Calculated properties

HSE predicts that Ba₃(CN₂)₂Te in Pnnm has a net magnetization of 0.00 Bohr magnetons per atom.
DD-r2SCANH with spin-orbit coupling gives Ba₈Bi₃AsSe₂ in C2 a smallest vertical gap relative to the band gap Eg, both from DD-r2SCANH of 0.00 eV.
r²SCAN predicts that Y₃Ni in Cmcm has a heat of formation of -0.18 eV per atom.
r²SCAN gives CsLi2TaSi4O12 in C2 a K0 of 67 GPa.
r2SCAN+rVV10 gives Li₂TaNbO₄ in Pm a net magnetization of 0.00 Bohr magnetons per atom.
r²SCAN gives Tl2Sc6N3S2 in P-3m1 a weighted surface energy γ̄ (Wulff shape) of 0.98 J/m², an area fraction of the dominant facet family in the Wulff shape of 39 %, an equilibrium morphology flatness of 1.47, a Wulff shape elongation of 1, a sphericity of the Wulff shape of 0.87 and a formation energy of a 5 nm nanoparticle of -1.527 eV per atom.
r²SCAN predicts that LaY₃Hf₂Ta₂N₁₀ in Amm2 has a D_calc of 8.89 g/cm³, an energy relative to the most stable decomposition products of 29 meV atom⁻¹ and an E_coh of 6.87 eV per atom.
r2SCAN+rVV10 gives Mg9Zn3As4Te6 in P3m1 a D_calc of 4.88 g/cm³, an energy relative to the most stable decomposition products of 18 meV atom⁻¹ and an E_coh of 2.99 eV per atom.
r²SCAN predicts that Ag₂Hg₂SiSe₃S₂ in Cc has a heat of formation of -0.33 eV per atom.
r²SCAN predicts that the (112) surface of Mo5PtGe2 in I4/mcm has an electron work function of 4.29 eV.
r²SCAN gives In₃BO₃ in P6₃/m a D_calc of 5.90 g/cm³, an energy relative to the most stable decomposition products of 147 meV atom⁻¹, an E_coh of 4.62 eV per atom and a density of states at the Fermi energy of 0.20 per eV per atom.
r²SCAN gives a (0001)-oriented Mo₂GeC surface in P6₃/mmc an electron work function of 5.03 eV.
HSE predicts that LaVO3 in Pnma has a D_calc of 6.56 g/cm³ and an energy relative to the most stable decomposition products of -71 meV atom⁻¹.
r²SCAN predicts that ScRh₃Ge₂ in P6₃/mmc has a K0 of 177 GPa.
r2SCAN+U gives Ba₄HgFe₃(SO₄)₈ in P-3 a K0 of 40 GPa.
r²SCAN gives Ru₃Ge in P6₃/mmc a volume per atom of 13.8 Å³ per atom.
r2SCAN+rVV10 gives GeSb₆Te in Pm a K0 of 39 GPa.
r²SCAN gives the (100) surface of titania (TiO₂) in P2₁/m a specific surface energy of 0.43 J/m². In experiments on TiO2 (rutile, P42/mnm), the mean surface energy is 2.2 J/m² (anhydrous surface).
r²SCAN gives SrPt₂As₂ in I4/mmm a net magnetization of 0.00 Bohr magnetons per atom.
r²SCAN predicts that the (10-10) surface of Ir3Ga in P63/mmc has an electron work function of 5.03 eV.
r²SCAN predicts that the (101) surface of Ni2Pt9CuZn3Al in Pmmm (remark: on the NiPt5ZnAl side of (101), O next to Al, H to Pt) has a dissociation barrier of adsorbed H₂O (r2SCAN) of 0.45 eV, an ETS(H₂O dissociation, r²SCAN) of -0.17 eV and an EFS(H₂O dissociation, adjacent fragments, r²SCAN) of -0.74 eV.
GGA-PBEsol gives a (112)-oriented TaNiP surface in Pnma (nonmagnetic calculation) an electron work function of 4.67 eV.
r2SCAN+rVV10 predicts that Cs₄AuI₃ in Im-3m has a heat of formation of -1.42 eV per atom.
r²SCAN gives Ru₃Zn in C2/m a D_calc of 11.28 g/cm³, an energy relative to the most stable decomposition products of 62 meV atom⁻¹, an E_coh of 5.09 eV per atom and a density of states at the Fermi energy of 0.64 per eV per atom.